DFT results

Task: estimate the r2SCAN meta-GGA result for a Zn vacancy decorated with 2 H near the a-HfO2/a-InGaZn4O7 heterointerface (2.2 Å into the a-InGaZn4O7 from interface 1) (remark: one site in one model; shallow levels aren't counted; the passivant doesn't stay bonded at the defect; the defect moves or rebonds away from this site; includes a wider rearrangement of the stack).
Answer: stable charge state at the a-InGaZn4O7 VBM 3 e and charge state of lowest formation energy at the conduction band minimum of amorphous InGaZn4O7 0.00 e

Q: What does rev-vdW-DF2 give for freestanding 1T-HfSe2 monolayer with one Hf adatom (remark: a further charge may be stable)?
A: The preferred charge state when the Fermi level lies at the middle of the band gap is 0.00 e.

Q: What does DFT (PBEsol) give for the band of the Ru-C stretch of CH bonded to two C and Ru (mixed with the skeletal bend at Ru bonded to five C and two O; skeletal bend at CH bonded to two C and Ru; one mode per cell) at the reacting site after the step O-H* + Ru(EtCp)(dmpd) → O-Ru(EtCp)* + Hdmpd (dmpd = 2,4-dimethylpentadienyl) on hydroxylated α-cristobalite SiO2(101) (single silanols, 4.9 OH/nm²) (cell covering 1.6 square nanometres) (remark: not checked against measurements; the product may have lower forms; less sure, as it couples to atoms that were held; rough, from few k-points)?
A: The in-plane infrared intensity Ix + Iy per cell is 1.6 km/mol.

Task: estimate the PBEsol on r²SCAN+rVV10 geometries result for Bi in place of Pb at the head-to-tail 90° domain wall on (101) in tetragonal PbTiO3 (charge +1, defect at (0, 0, 0) of the non-polar parent's cell, one defect per 89 Å² of wall) (remark: not checked against measurements; a lower bound).
Answer: barrier to domain-wall motion in the defect-free reference, same wall area 0.047 eV

Task: estimate the ωB97X-D3(BJ) result for gas-phase abstraction from ZrF4 by CH3 to form ZrF3 and CH3F.
Answer: Hirshfeld charge q(Zr) in the first product 0.85 e, length of the newly formed C–F bond in the second product 1.39 Å, Mayer bond order of the new C-F bond in the second product 0.86 and Hirshfeld atomic charge of C in the second reaction product -0.01 e

Task: estimate the r2SCAN meta-GGA result for Mn at the Ru(0001)/Ta-terminated WC-type TaN(0001) coincidence interface (one impurity atom per 1.01 nm², near-coincidence match of 16:13 surface cells, in-plane rotation 13.9°, misfit accommodated by straining TaN 2.2% and 2.2%) (remark: this method missed its lab check; an idealized interface, with no sites tried inside the TaN; the host has moments that may be an artifact; the conductor would break within itself first).
Answer: change in ideal work of separation per segregant atom, Rice-Wang thermodynamic model, segregant on the TaN fracture surface (negative if embrittling) -0.15 eV and change in ideal work of separation per unit area on solute segregation, solute remaining on the TaN surface -0.02 J/m²

Task: estimate the transition-state theory on r²SCAN+rVV10 result for the reaction O-H* + WF6 → O-WF5* + HF at a full inhibitor layer of acetic acid (bound by AcOH + OH* → C2H3O2* + H2O; 5.4 per nm²), less one molecule per cell, on amorphous Al2O3 with 7.2×10¹⁴ OH/cm² (10 Pa gas pressure, 1.11 nm² cell) (remark: not checked against measurements; one patch of a glass that a learned potential made; the reference layer relaxed to a lower form; the slab has a lower form; with estimated vibrations).
Answer: Arrhenius parameter Ea for the rate constant from the adsorbed state at 400 °C 1.59 eV, log10 of the pre-exponential factor for the reaction from the adsorbed state in s⁻¹ at 400 °C 11.0, log10 of the forward rate constant from the adsorbed state (s⁻¹) at 400 °C -0.9, lg(k_rev/s⁻¹), T = 400 °C 7.6 and lg of the reactive collision probability at the surface at 400 °C -13.3

Q: What does HSE06 on r²SCAN geometries give for an O atom (neighbours Ga at 1.87 Å (which has 3 O), Zn at 1.92 Å (4 O), Zn at 2.06 Å (4 O), Zn at 2.19 Å (4 O); 2.81 Å from the defect) at an O vacancy (charge +1; the missing O was bonded to 2 Ga and 1 Zn; nearest metals Ga at 1.6 Å, Zn at 2.0 Å, Ga at 2.9 Å, Zn at 3.0 Å and Ga at 3.4 Å) in a-GaZnO (Ga:Zn = 1:5) (remark: not checked against measurements; a learned potential made the glass; this form is never the stable one in HSE06)?
A: The contact hyperfine parameter for O-17 is -60.8 MHz, the principal ¹⁷O hyperfine coupling constant of smallest magnitude is -47.3 MHz, the ¹⁷O hyperfine tensor eigenvalue of second-largest magnitude is -47.8 MHz and the ¹⁷O hyperfine tensor eigenvalue of greatest magnitude is -87.3 MHz.